{"formula": "BaNiPuS3", "sg": "Cmcm", "xc": "r2SCAN", "magnetisation [T]": 0.34, "spin polarisation at Fermi level [%]": 100}
{"formula": "C16H14N2O4S", "sg": "P-1", "xc": "r²SCAN+rVV10", "electron mass (along [1−10]) [m_e]": 5.7, "electron mass (at 19° from the normal to the ab plane) [m_e]": 45}
{"formula": "Ra4Au3", "sg": "C2/m", "xc": "r2SCAN", "nearest neighbours (Ra–Au) [Å]": 3.36}
{"formula": "Zr6ZnSb2", "sg": "P-62m", "xc": "r2SCAN", "bulk modulus [GPa]": 116}
{"formula": "Ca2MnPaO6", "sg": "P21/c", "xc": "r²SCAN+U", "largest spin moment within a sphere [μB]": 3.34, "best other order less best altermagnet [meV per magnetic atom]": -1.4}
{"formula": "La2Pt3Ge", "sg": "Fmmm", "xc": "r2SCAN", "permittivity at 633 nm (ε1)": -4.2, "permittivity at 633 nm (ε2)": 15}
{"formula": "BaPtP2", "sg": "P2/m", "xc": "r2SCAN", "plasma frequency [eV]": 1.79, "rms Fermi velocity [×10⁵ m/s]": 5.52, "resistivity times mean free path [×10⁻¹⁶ Ω m²]": 93.6, "lowest plasma frequency [eV]": 1.16, "highest plasma frequency [eV]": 2.19, "resistivity times mean free path along best axis [×10⁻¹⁶ Ω m²]": 59.5}
{"formula": "ScMgZn4", "sg": "F-43m", "xc": "r2SCAN", "energy of formation [eV/atom]": -0.26}